| crystal | symmetry | method | lowest optical phonon at the zone centre (negative if imaginary) [cm⁻¹] |
|---|---|---|---|
| monoclinic SnGe₃HfSiAs₈ | Pm | PET-OMAD-S (machine-learned potential) | -54.60 |
| Cd3HgS3Se | P3m1 | SevenNet-0 (machine-learned potential) | 24.90 |
| TiSiO4 | Cmmm | rigid-ion Morse (force field) | 38.71 |
| LiSbF6 | R-3 | SevenNet-l3i5 (machine-learned potential) | -108.0 |